RPBE predicts that diffusion of the pair of substitutional Ta and a vacancy on Si sites along the Σ11 (113)[1-10] symmetric tilt grain boundary in fluorite NiSi2 (remark: not checked against measurements) has an E_segr vs the same defect in bulk NiSi₂ (<0 = bound) of -1.43 eV.